{"formula": "B diffusion along the Σ5 (310)[001] symmetric tilt grain boundary in bcc Mo", "xc": "DFT-PBEsol", "remark": "the same calculation in r2SCAN missed its lab check", "activation energy for diffusion along [001] (including any defect formation energy) [eV]": 2.15, "activation energy for diffusion along [1-30] (including any defect formation energy) [eV]": 2.15, "activation energy difference relative to bulk diffusion, along the easiest direction [eV]": 0.91, "E_a,gb(min) − E_a,bulk + ΔE_seg [eV]": -2.50}
{"formula": "ZrO2(-111) (monoclinic, hydroxylated, bridging OH at 4.5 nm⁻²)", "case": "N atom (bonded to 2 C, and to Zr of the surface) of intact adsorbed imidazole, adsorbed at an areal density of 0.75/nm²", "xc": "PBEsol ΔSCF on r²SCAN+rVV10 geometries", "remark": "its lab check passed, but had no case like this", "binding energy E_b of the nitrogen 1s level with respect to the vacuum level of the surface without adsorbates (calibrated to one measured line) [eV]": 404.42}
{"formula": "amorphous indium gallium zinc oxide with an atomic ratio of In:Ga:Zn = 1:1:4", "case": "O atom (bonded to 1 In and 3 Zn; to 1 In and 2 Zn without the defect; 2.68 Å from the defect) at interstitial H (charge -1; as H on metal; nearest metals Zn at 1.9 Å, In at 1.9 Å, Zn at 2.2 Å, Zn at 2.5 Å and Zn at 3.2 Å)", "xc": "LAK on r²SCAN geometries", "remark": "such values missed their lab check; a learned potential made the glass; usually not the lowest form at this charge; includes a lasting rearrangement of the glass", "C_Q (e²qQ/h) of ¹⁷O [MHz]": -2.19}
{"formula": "HfO2", "sg": "Pca21, No. 29", "case": "Ta–N defect pair (TaHf–NO), charge +1, spin 1/2, on the O site with 3 Hf at a mean 2.10 Å, about C1 symmetry, nucleus: Ta with 1 N at 2.00 Å and 6 O at 2.02 to 2.15 Å, part of the defect, 2.0 Å from the atom with the most spin", "xc": "PBEsol on HSE06 geometries", "remark": "the electron may be partly the host's own", "site spin magnetisation (Voronoi-cell integration) [electrons]": -0.007}
{"formula": "isolated Hf atom on free-standing monolayer h-BN with a 55-77 Stone-Wales defect", "case": "adsorption site on approach from below", "xc": "r²SCAN+rVV10", "remark": "this method missed its lab check; the atom heals the defect", "height relative to the layer mid-plane (negative below) [Å]": -2.04}
{"formula": "indium gallium oxide (amorphous, 1 In per 1 Ga)", "case": "O atom (bonded to 4 In; 3.26 Å from the defect) at interstitial H (charge -1; as H on metal; nearest metals In at 1.8 Å, In at 2.1 Å, In at 3.1 Å, Ga at 3.3 Å and Ga at 3.3 Å)", "xc": "HSE06 on r²SCAN geometries", "remark": "such values missed their lab check; a learned potential made the glass; usually not the lowest form at this charge; includes a lasting rearrangement of the glass", "C_Q (e²qQ/h) of ¹⁷O [MHz]": 2.05}
{"formula": "decomposition of surface-bound CH3CHCHC to surface-bound CH2CHCHC and hydrogen adatom on Co(0001)", "xc": "rev-vdW-DF2", "remark": "this method missed its lab check", "activation barrier relative to the adsorbed reactant [eV]": 0.37}
{"formula": "CoAl", "sg": "Pm-3m", "case": "under a constant hydrostatic pressure of 8 GPa, in tension along [111], other stresses relaxed, stress and strain counted from the hydrostatic state", "xc": "DFT-r2SCAN", "remark": "run without spin, though a magnetic state lies lower at the highest stress", "enthalpy change ΔH at a tensile strain of 30% [meV per atom]": 562.1, "enthalpy change ΔH at a tensile strain of 32.5% [meV per atom]": 619.2}
{"formula": "interstitial H in amorphous In-Sn-Zn oxide (In:Sn:Zn = 1:1:1)", "case": "18 sampled sites that can trap electrons, Fermi level at the conduction band minimum", "xc": "DFT-HSE06", "remark": "a learned potential made the glass; not checked against measurements", "fraction of sites with thermodynamically stable charge state +1 [%]": 100}
{"formula": "HfZrO4", "sg": "Pc, No. 7", "case": "La–F defect pair (LaHf–FO), polar orthorhombic phase, Hf and Zr in alternate (001) planes, charge -1, spin 1/2, on the O site with 1 Hf and 2 Zr at a mean 2.11 Å, about C1 symmetry, nucleus: F with 2 Zr at 2.16 to 2.19 Å and 1 La at 2.44 Å, part of the defect, 2.16 Å from the atom with the most spin", "xc": "PBEsol on HSE06 geometries", "remark": "in a test radical the isotropic part was over 25% off the all-electron value", "Fermi contact hyperfine constant for ¹⁹F [MHz]": -0.57, "anisotropic ¹⁹F hyperfine constant b (A∥ = a + 2b) [MHz]": 5.91}
{"formula": "amorphous indium gallium zinc oxide with an atomic ratio of In:Ga:Zn = 1:2:1", "case": "Ga atom (bonded to 4 O; 3.69 Å from the defect) at an O vacancy (charge 0; the missing O was bonded to 1 In, 1 Ga and 1 Zn; nearest metals Ga at 1.7 Å, In at 1.8 Å, Zn at 1.9 Å, Ga at 3.7 Å and In at 4.0 Å)", "xc": "DFT-r2SCAN", "remark": "not checked against measurements; a learned potential made the glass; with the core hole its sign may differ", "initial-state Ga 1s core-level shift (CLS) from the mean Ga binding energy in the defect-free film [eV]": -0.18, "ΔE_B(Ga 1s, initial state) with respect to the same site in the defect-free cell [eV]": 0.15}
{"formula": "GaAs", "sg": "F-43m, No. 216", "case": "ordered alloy with Bi substituting for 1 of 8 As atoms, neutral Ga8As7Bi supercell, space group F-43m, (111)[11-2] shear, all other stress components relaxed", "xc": "HSE06 on r²SCAN geometries", "remark": "not checked against measurements; a rough estimate, from a coarse k-mesh; earlier instabilities weren't tested", "ideal shear strength (estimated at the r2SCAN peak strain) [GPa]": 5.43}
{"formula": "adlayer of MeCp on Al-terminated D023-ZrAl3(110)", "case": "in-plane cell area 1.47 nm²", "xc": "rev-vdW-DF2", "remark": "lies above a mixture of thinner and denser layers in rev-vdW-DF2", "work function at a coverage of 3.4 per nm² [eV]": 3.71, "layer-averaged Bader charge of the adsorbates at a surface density of 3.4 nm⁻² [e]": -0.80}
{"formula": "Ni3Al", "sg": "Pm-3m", "case": "I migration by the interstitial mechanism, at rest I takes a site of Al and pushes that atom out, under 1 bar of I2, as if the solution stayed dilute and no compound formed", "xc": "r²SCAN+rVV10 + harmonic transition-state theory on rescaled r²SCAN geometries and vibrations", "remark": "not checked against measurements; run without spin, though r2SCAN would give the crystal moments; the lowest interstitial has a host atom off its site, which may take a high barrier to reach; in the undisturbed crystal it would dissolve less, bind to vacancies much more strongly and perhaps move faster; the small cell strains the interstitial, raising its energy; the small cell strains the saddle, raising its energy; one saddle of the network is mostly a move of host atoms, with an assumed prefactor; reaching this path from the most stable site may cost more", "log10 permeability in atoms/(m·s) at 100 °C": -87.2, "log10 permeability in atoms/(m·s) at 400 °C": -40.7, "log10 permeability in atoms/(m·s) at 800 °C": -19.1}
{"formula": "α-quartz GeO2", "case": "Y–P defect pair (YGe–PGe), defect charge 0, C1 point symmetry", "xc": "RPBE at r²SCAN's lattice", "mean P–O distance (defect P to 2 O neighbours) [Å]": 1.535}
{"formula": "reaction CH3* → CH2* + H* on Ni-terminated δ-Ni2Si(100) (axes b < a < c) precovered with 7.6 CH3 per nm²", "case": "in-plane cell area 1.05 nm²", "xc": "rev-vdW-DF2", "remark": "the layer rearranges into a higher form than its reference, and a lower one may exist; the search may have missed a lower arrangement of the layer", "transition-state C–H bond length for the bond being broken [Å]": 1.70, "imaginary frequency of the transition state (magnitude, rigid slab) [cm^-1]": 931, "q_Bader(ads) at the TS [e]": -0.81, "zero-point energy contribution to the forward activation barrier [eV]": -0.13}
{"formula": "bare TiN(100)", "case": "ordered monolayer of the sulfonic acid C4H10O3S (R-SO3H → RSO3* + ½ H2, R = butyl), 3.2 molecules per nm², 2 per cell", "xc": "rev-vdW-DF2", "remark": "this kind of calculation missed its lab check; such changes were mostly too negative", "work function change upon coating [eV]": 0.84}
{"formula": "indium zinc oxide (amorphous, 1 In per 3 Zn)", "case": "Zn atom (bonded to 4 O; 3.73 Å from the defect) at an O vacancy holding one H (charge -1; as H on metal; the missing O was bonded to 1 In and 3 Zn; nearest metals Zn at 1.9 Å, Zn at 2.1 Å, Zn at 2.1 Å, In at 2.2 Å and Zn at 3.1 Å)", "xc": "DFT-r2SCAN", "remark": "not checked against measurements; a learned potential made the glass; it may ionize in a larger cell; metals trap two of the electrons, and in HSE06 such forms are almost never as stable as charge +1; without the cell's charged background, about 0.2 eV higher per unit of positive charge; with the core hole its sign may differ", "initial-state Zn 1s core-level shift (CLS) from the mean Zn binding energy in the defect-free film [eV]": 0.27, "ΔE_B(Zn 1s, initial state) with respect to the same site in the defect-free cell [eV]": 0.41}
{"formula": "3C-SiC", "sg": "F-43m, No. 216", "case": "C–B defect pair (CSi–BSi), 3C polytype, charge 0, spin 1/2, about Cs symmetry, nucleus: B with 3 C at 1.64 Å, part of the defect, 2.61 Å from the atom with the most spin", "xc": "DFT-HSE06", "remark": "in a test radical the isotropic part was over 25% off the all-electron value", "A(¹¹B) principal value (smallest in magnitude) [MHz]": -0.71, "boron-11 HFC principal value (second largest in magnitude) [MHz]": -0.76, "largest-magnitude principal value of the ¹¹B hyperfine tensor [MHz]": 4.64, "core contribution to A_iso(¹¹B) [MHz]": -0.23}
{"formula": "V_O–H complex near the Ge(001)/Al2O3 interface", "case": "0.4 Å inside the amorphous Al2O3 layer from interface 1, the top (001) Ge face", "xc": "DFT-HSE06", "remark": "one site in one model; includes a wider rearrangement of the stack; not checked against measurements", "passivation reaction energy referenced to molecular H2 (E_F at Ge mid-gap, negative = exothermic) [eV]": -0.92}
{"formula": "β-Ga2O3", "case": "Be-on-Ga substitution (BeGa), charge 0, spin 1/2, on the Ga site with 4 O at a mean 1.84 Å, about Cs symmetry, nucleus: Ga with 4 O at 1.83 to 1.87 Å, 3.36 Å from the atom with the most spin, mean of 2 alike", "xc": "DD-PBE0 on HSE06 geometries", "⁶⁹Ga nuclear quadrupole coupling eQV_zz/h [MHz]": 22.2, "site spin magnetisation (Voronoi-cell integration) [electrons]": 0.000}
{"formula": "rutile SnO2", "case": "interstitial Mg (Mg_i), charge state +2", "xc": "DFT-HSE06", "magnesium–oxygen distance for the 2 closest oxygen neighbors [Å]": 1.89, "Mg–O stretching force constant for the 2 nearest O neighbors [eV/Å²]": 10.2, "distance from Mg to each of its 3rd to 6th closest O neighbors [Å]": 2.13, "Mg–O bond-stretching force constant k (3rd–6th closest O atoms) [eV/Å²]": 1.0}
{"formula": "bare Ir(111)", "case": "ordered monolayer of the phosphonic acid C12H24F3O3P (R-PO(OH)2 → RPO3H* + ½ H2, R = 12,12,12-trifluorododecyl), 3.14 molecules per nm², 1 per cell", "xc": "r²SCAN+rVV10 on rev-vdW-DF2 geometries", "remark": "not checked against measurements", "work function of the bare surface [eV]": 5.64}
{"formula": "Si", "case": "Ga–Au defect pair (GaSi–AuSi), lowest formation energy configuration for each q", "xc": "DD-r²SCAN", "remark": "the spin is unsure", "(0/1-) defect level above the top of the valence band [eV]": 0.68, "pressure coefficient of the (0/-1) transition level relative to the valence band maximum [meV/GPa]": -3, "d[E_C − ε(0/-1)]/dP [meV/GPa]": -14}